Calculated properties

Al4 Ga1 Ir1 Sc1 (P4/mmm, No. 123) by r²SCAN => E_f -0.70 eV/atom
Ba1 Ca1 La2 Pt1 (P4/mmm, No. 123) by r²SCAN => (ρλ)_max (worst transport axis) 30.0 ×10⁻¹⁶ Ω m²